First-principles data

At the RPBE on r2SCAN geometries level, the recoil ejection of HfF5 from the surface of rearranged form of amorphous HfO2 with F, then modified (O replaced by 2 F: 5.0 per nm²) (whole-group outward normal kick of HfF₅ (shared ligands counted), surface bonds 2 Hf-F + 4 F-Hf, Hf depth 1.82 Å below the highest atom, 1.19 nm² cell at 0 K) (remark: not checked against measurements; a learned potential made the glass) shows a single-point removal energy of neutral HfF₅ with no geometry optimization of 11.27 eV.